At the DFT-r2SCAN level, D023 Pd₃In (+2% (100) biaxial strain, out-of-plane dimension fixed) (remark: without LO-TO splitting) shows an ω_max(Γ) of 179 cm-1.
At the DFT-r2SCAN level, cubic SrLa₂Se₄ (No. 227) shows a mass per unit volume of 4.468 g/cm^3, a mean NN distance of 3.004 Å, a cell length a of 12.65 Å and a mean distance d_avg of the 6 nearest atoms from the La site of 3.022 Å.
At the TM level, orthorhombic NiAsS (nickel arsenide sulfide) (No. 31) shows a calculated E_gap of 0.0 eV.
At the DFT-HSE06 level, monoclinic PbSnSeTe (No. 11) shows a maximum phonon frequency at Γ (simulation cell) of 122.9 cm-1.